a slab model of the tetragonal Hf0.5Zr0.5O2 (112) surface (P42/nmc, free-standing, 8 cation layers) (indices in the a, b, c = 3.6, 3.6, 5.2 Å setting, Hf/Zr alternating plane by plane, after adsorption of 1 HF per side per 37 Å² cell) was studied in r2SCAN+rVV10 (remark: not checked against measurements; it may have no barrier to the lower form; sensitive to the arrangement of H; only metastable), where its cation interlayer distance d_7,8, counted from the higher-vacuum-level face equals 1.662 Å. the reaction Al(CH3)2I* → Al(CH3)I* + CH3* on Al-terminated Al3Ta(110) was studied in rev-vdW-DF2 (remark: this method puts whole depositions too far uphill), where its reaction energy at infinite separation of the adsorbed species equals 0.22 eV. the gas-phase dissociation GaCl3(py)⁻ → GaCl2(py)⁻ (as loosely held pieces) + Cl (py: pyridine) was studied in ωB97M-V//ωB97X-D3(BJ) (remark: not checked against measurements), where its ΔE_diss(0 K) equals 3.39 eV. Within r2SCAN+rVV10//rev-vdW-DF2, NHNH(ads) → NHN(ads) + H(ads) on the Ru(0001) surface (remark: not checked against measurements) is found to have a reaction energy at infinite separation of the adsorbed species of -0.22 eV.